Compound, Space group, System, Method, Remark, Result
beta-Si3N4, P6_3/m, "Bi replacing Si (BiSi), charge +1, atom: N with 2 Si at 1.72 Å and 1 Bi at 2.02 Å, 2.0 Å from the defect", r2SCAN ΔSCF, such values missed their lab check, initial-state N 1s binding-energy shift with respect to the corresponding site in the pristine crystal 1.21 eV
(111)-oriented TiN with O on every N site of the next growth layer and H attached to one of every three such O atoms, -, "N atom (in C6H19N2Si, which has no bond to the surface; bonded to H, 2 C and Si; donating an H bond to O) of reacted SiMe2(NMe2)2 (turned into C6H19N2Si (with H from the slab, with no bond to the surface)), 1.08 nm⁻² coverage", r2SCAN ΔSCF on r2SCAN+rVV10 geometries, "its lab check passed, but had no case like this; an idealized termination; other products may be lower", N 1s initial-state shift vs. the substrate line 2.62 eV
bare Cu(111), -, "N atom (bonded to N and 2 C, and to Cu of the surface) of intact adsorbed Me2NNH2, coverage 1.14 per nm²", r2SCAN ΔSCF on r2SCAN+rVV10 geometries, not checked against measurements, "initial-state part of the N 1s shift (relative to N bonded to N and 2 C in gaseous Me2NNH2, after adding the adsorbate-free surface's work function) 3.10 eV"
chlorine-passivated Si(100)-2×1 surface with a single Cl on every dimer atom, -, "N atom (in N2, which has no bond to the surface; bonded to N; one of 2 alike) of reacted N2O (split into N2 (with no bond to the surface) and O (on Si)), 0.85 nm⁻² coverage", r2SCAN ΔSCF on r2SCAN+rVV10 geometries, not checked against measurements; other products may be lower, initial-state contribution to the N 1s core-level shift relative to N bonded to N in gas-phase N2O 0.15 eV
clean Ir(111), -, "N atom (bonded to 2 C and Ta; N-C 1.45 Å, N-Ta 2.08 Å) of intact adsorbed Ta(NMe2)5, 0.98 nm⁻² coverage", r2SCAN ΔSCF on r2SCAN+rVV10 geometries, "not checked against measurements; partly dissociated, with a bond stretched by over 18%", "initial-state part of the N 1s shift (relative to N bonded to 2 C and Ta in gaseous Ta(NMe2)5, 1.45, 1.45 and 2.04 Å from its heavy neighbours, after adding the adsorbate-free surface's work function) 2.08 eV"
AlN(10-10) (clean surface), -, "N atom (bonded to 2 C, and to Al of the surface) of intact adsorbed pyridine, 1.08 nm⁻² coverage", r2SCAN ΔSCF on r2SCAN+rVV10 geometries, not checked against measurements, initial-state part of the N 1s shift (relative to N bonded to 2 C in gaseous pyridine) 2.49 eV
"bare NiSi(010), in the setting Pnma, whose b is the shortest axis", -, "N atom (bonded to 2 C and Si; one of 2 alike) of intact adsorbed SiH(NMe2)3, coverage 0.89 per nm²", r2SCAN ΔSCF on r2SCAN+rVV10 geometries, "not checked against measurements; the thin slab distorts; the surface is metastable, as it has a lower form; at best metastable, as a reacted form is lower", "initial-state part of the N 1s shift (relative to N bonded to 2 C and Si in gaseous SiH(NMe2)3, after adding the adsorbate-free surface's work function) 1.53 eV"
Ru(0001) surface with a monolayer of hydrogen adsorbed at fcc hollow sites, -, "N atom (in C9H24NO3Si, which has no bond to the surface; bonded to 3 H and C; donating an H bond to O) of reacted (3-aminopropyl)triethoxysilane (turned into C9H24NO3Si (with H from the slab, with no bond to the surface)), 0.63 nm⁻² coverage", r2SCAN ΔSCF on r2SCAN+rVV10 geometries, not checked against measurements; other products may be lower, "initial-state part of the N 1s shift (relative to N bonded to 2 H and C in gaseous APTES, after adding the adsorbate-free surface's work function) 4.76 eV"
nitrided 4H-SiC(11-20)/SiO2 stack, -, N atom (bonded to 3 Si at 1.76 to 1.78 Å; 1.8 Å from the defect's centre; 0.9 Å into the 4H-SiC from the interface) at a Si dangling bond (backed by two C and one N) (charge 0; spin moment 1 μB; 0.7 Å into the 4H-SiC from the interface) in a stack, PBEsol ΔSCF on HSE06 geometries, atoms' shifts narrowly missed their lab check; one small model of the interface, initial-state contribution to the N 1s core-level shift relative to the same atom without the defect 0.06 eV; final-state (screening) contribution to the N 1s binding energy shift relative to the same atom in the defect-free structure -0.08 eV
hydroxylated hexagonal La2O3(0001) (10.0 OH/nm²), -, "N atom (in C6H18HfN3; bonded to 2 C and Hf; accepting an H bond from O; one of 3 alike) of the adsorbed product of the step O-H* + Hf(NMe2)4 → O-Hf(NMe2)3* + HNMe2, 0.83 nm⁻² coverage", r2SCAN ΔSCF on r2SCAN+rVV10 geometries, "not checked against measurements; one of several forms of this termination; the surface is metastable, as it has a lower form; the product may have lower forms", initial-state (IS) shift of the N 1s core-electron binding energy from that of N attached to 2 C and Hf in gaseous Hf[N(CH₃)₂]₄ -1.13 eV
Si3N4 on Si(001), -, N atom (bonded to 4 Si at 1.78 to 1.98 Å; 3.0 Å from the defect's centre; 1.8 Å into the amorphous Si3N4 from the interface) at an N vacancy (charge 0; spin moment 1 μB; 3.3 Å into the amorphous Si3N4 from the interface) in a stack, PBEsol ΔSCF on HSE06 geometries, atoms' shifts narrowly missed their lab check; one small model of the interface, initial-state contribution to the N 1s core-level shift relative to the mean line position inside defect-free amorphous Si3N4 1.77 eV; final-state relaxation component of the nitrogen 1s photoemission shift from the average line inside the amorphous Si3N4 before the defect is introduced -0.67 eV
α-cristobalite SiO2(101) with a surface Si–CH3 density of 4.9 nm⁻², -, "N atom (in F2N; bonded to 2 F, and to C of the surface) of reacted NF3 (split into CH3F2N (with CH3 from the slab, with no bond to the surface) and F (on Si)), 0.61 nm⁻² coverage", r2SCAN ΔSCF on r2SCAN+rVV10 geometries, not checked against measurements; other products may be lower, initial-state part of BE(N 1s) − BE(1s of N bonded to 3 F in NF3 gas) -3.59 eV
clean Co(0001), -, "N atom (in C6H15NSi; bonded to 2 C and Si) of reacted SiH3(NiPr2) (split into C6H15NSi (on Co) and 2 × H (on Co)), 1.19 nm⁻² coverage", r2SCAN ΔSCF on r2SCAN+rVV10 geometries, not checked against measurements; other products may be lower, "initial-state part of the N 1s shift (relative to N bonded to 2 C and Si in gaseous SiH3(NiPr2), after adding the adsorbate-free surface's work function) 1.87 eV"
bare W(110), -, "N atom (in C4H12N2Sn; bonded to 2 C and Sn) of reacted Sn(NMe2)4 (split into C4H12N2Sn (on W) and 2 × C2H6N (on W)), coverage 0.88 per nm²", r2SCAN ΔSCF on r2SCAN+rVV10 geometries, not checked against measurements; other products may be lower, "initial-state contribution to the N 1s core-level shift relative to N bonded to 2 C and Sn in gas-phase Sn(NMe2)4, after adding the work function of the adsorbate-free surface 1.56 eV"